- NaCl-type BaS, (001) plane strained biaxially by +2%, remaining dimensions unchanged: DFT (PBEsol) average nearest-neighbor distance 3.171 Å, minimum first-shell coordination distance d_min of S 3.171 Å, maximum distance from S to its first-shell neighbors 3.234 Å
- CdZnS2 (space group P63mc), on the lattice of HgZnS2: DFT (PBEsol) average nearest-neighbor distance 2.381 Å, ⟨d⟩ from the Cd site to its 4 NNs 2.502 Å
- ordered In0.25Ga0.5Al0.25As (space group P-4m2), same cell size and shape as InGa2AlP4: DFT (PBEsol) average nearest-neighbor distance 2.388 Å, ⟨d⟩ from the As site to its 4 NNs 2.407 Å
- ZrNbN (space group P3m1), same cell size and shape as ZrWN: DFT (PBEsol) average nearest-neighbor distance 2.167 Å, ⟨d⟩ from the Nb site to its 3 NNs 2.150 Å
- ZrS (space group P-6m2), on the lattice of TiS: DFT (PBEsol) average nearest-neighbor distance 2.449 Å, ⟨d⟩ from the Zr site to its 6 NNs 2.449 Å
- Ag2BC2 (space group I4/mmm), same cell size and shape as Sc2BC2: DFT (PBEsol) average nearest-neighbor distance 1.781 Å, ⟨d⟩ from the Ag site to its 5 NNs 2.324 Å
- HfSiC2 (space group P3m1), -2.4% uniaxial deformation along [1-100], cell otherwise fixed: DFT (PBEsol) average nearest-neighbor distance 1.927 Å, minimum first-shell coordination distance d_min of Si 1.841 Å, maximum distance from Si to its first-shell neighbors 1.992 Å
- GaB2N2P (space group P3m1), same cell size and shape as AlB2N2P: r2SCAN meta-GGA average nearest-neighbor distance 1.646 Å, ⟨d⟩ from the Ga site to its 3 NNs 1.892 Å
- LiInO2 (space group I41/amd), +2% biaxial strain in the (001) plane, other dimensions held: DFT (PBEsol) average nearest-neighbor distance 2.179 Å, minimum first-shell coordination distance d_min of In 2.167 Å, maximum distance from In to its first-shell neighbors 2.218 Å
- PbHgO2 (space group R-3m), same cell size and shape as BaHgO2: DFT (PBEsol) average nearest-neighbor distance 2.166 Å, ⟨d⟩ from the Pb site to its 6 NNs 2.658 Å
- Sr2InTaO6 (space group I4/m), same cell size and shape as Sr2GaTaO6: DFT (PBEsol) average nearest-neighbor distance 2.058 Å, ⟨d⟩ from the In site to its 6 NNs 2.069 Å
- MoSiAs (space group P4/nmm), same cell size and shape as TaSiAs: DFT (PBEsol) average nearest-neighbor distance 2.579 Å, ⟨d⟩ from the Mo site to its 9 NNs 2.672 Å
- graphite (C) (space group P63/mmc), -4.5% uniaxial strain along [11-20], other dimensions held: rev-vdW-DF2 average nearest-neighbor distance 1.383 Å, minimum first-shell coordination distance d_min of C 1.383 Å, maximum distance from C to its first-shell neighbors 1.414 Å
- YNiSb (space group F-43m), (001) plane strained biaxially by +3.6%, remaining dimensions unchanged: DFT (PBEsol) average nearest-neighbor distance 2.781 Å, minimum first-shell coordination distance d_min of Ni 2.781 Å, maximum distance from Ni to its first-shell neighbors 2.781 Å
- BiIn2 (space group Fm-3m), same cell size and shape as AuIn2: DFT (PBEsol) average nearest-neighbor distance 2.834 Å, ⟨d⟩ from the Bi site to its 8 NNs 2.834 Å
- ZnGeN2 (space group R-3m), -3.6% biaxial strain in the (0001) plane, other dimensions held: DFT (PBEsol) average nearest-neighbor distance 2.029 Å, minimum first-shell coordination distance d_min of Zn 2.162 Å, maximum distance from Zn to its first-shell neighbors 2.162 Å
- ordered Ge0.5Si0.5O2 (space group Cmmm), same cell size and shape as SnSiO4: DFT (PBEsol) average nearest-neighbor distance 1.891 Å, ⟨d⟩ from the Ge site to its 6 NNs 1.975 Å
- YGaN2 (space group P3m1), same cell size and shape as YAlN2: DFT (PBEsol) average nearest-neighbor distance 2.000 Å, ⟨d⟩ from the Ga site to its 4 NNs 2.021 Å
- antifluorite Rb2Se (space group Fm-3m), +2.4% biaxial strain in the (001) plane, other dimensions held: r2SCAN meta-GGA average nearest-neighbor distance 3.543 Å, minimum first-shell coordination distance d_min of Rb 3.543 Å, maximum distance from Rb to its first-shell neighbors 3.543 Å
- rock-salt TiN, -3.6% uniaxial deformation along [110], cell otherwise fixed: DFT (PBEsol) average nearest-neighbor distance 2.064 Å, minimum first-shell coordination distance d_min of Ti 2.064 Å, maximum distance from Ti to its first-shell neighbors 2.102 Å
- CaSn (space group Cmcm), same cell size and shape as BaSn: DFT (PBEsol) average nearest-neighbor distance 3.305 Å, ⟨d⟩ from the Ca site to its 15 NNs 4.067 Å
- Ti2VCN2 (space group I4mm), on the lattice of Ti2HfCN2: DFT (PBEsol) average nearest-neighbor distance 2.120 Å, ⟨d⟩ from the V site to its 6 NNs 2.172 Å
- kotulskite (PdTe) (space group P6_3/mmc), (0001) plane strained biaxially by +1.5%, remaining dimensions unchanged: DFT (PBEsol) average nearest-neighbor distance 2.810 Å, minimum first-shell coordination distance d_min of Te 2.812 Å, maximum distance from Te to its first-shell neighbors 2.812 Å
- Pt3Cd (space group Pm-3m): r2SCAN meta-GGA average nearest-neighbor distance 2.831 Å, cell parameter a 4.004 Å, ⟨d⟩ from the Cd site to its 12 NNs 2.831 Å [experiment: a = 3.977 Å (α', ordered Cu3Au type)]
- ScAsO4 (space group I4_1/amd), same cell size and shape as YAsO4: DFT (PBEsol) average nearest-neighbor distance 1.830 Å, ⟨d⟩ from the Sc site to its 8 NNs 2.317 Å
- Ta3HfC4 (space group I4/mmm), same cell size and shape as Ta3NbC4: DFT (PBEsol) average nearest-neighbor distance 2.217 Å, ⟨d⟩ from the Hf site to its 6 NNs 2.225 Å
- rhombohedral Al4C3 (space group R-3m), +2.25% uniaxial deformation along [0001], cell otherwise fixed: DFT (PBEsol) average nearest-neighbor distance 1.987 Å, minimum first-shell coordination distance d_min of Al 1.952 Å, maximum distance from Al to its first-shell neighbors 2.222 Å
- wurtzite ZnS (space group P6_3mc), (0001) plane strained biaxially by -3%, remaining dimensions unchanged: DFT (PBEsol) average nearest-neighbor distance 2.270 Å, minimum first-shell coordination distance d_min of S 2.270 Å, maximum distance from S to its first-shell neighbors 2.279 Å
- TiAl3 (space group P4/mmm), same cell size and shape as CoAl3: DFT (PBEsol) average nearest-neighbor distance 2.676 Å, ⟨d⟩ from the Ti site to its 12 NNs 2.694 Å
- defect chalcopyrite HgGa2S4: DFT (PBEsol) (remark: doubtful) average nearest-neighbor distance 2.322 Å
- ScAs (space group Fm-3m), on the lattice of ScP: DFT (PBEsol) average nearest-neighbor distance 2.625 Å, ⟨d⟩ from the As site to its 6 NNs 2.625 Å
- C15 HfW2, +1% uniaxial deformation along [111], cell otherwise fixed: DFT (PBEsol) average nearest-neighbor distance 2.823 Å, minimum first-shell coordination distance d_min of Hf 3.128 Å, maximum distance from Hf to its first-shell neighbors 3.297 Å